Simulation summary

monoclinic Bi2InTl3Ba4As2 (space group Cm, no. 8) by DFT-LDA (remark: doubtful: it includes the strain energy of another functional's geometry) → ΔE_mix vs. Cm Ba4Tl3InAs4 and Cm Ba4Tl3InBi4 14.88 meV per atom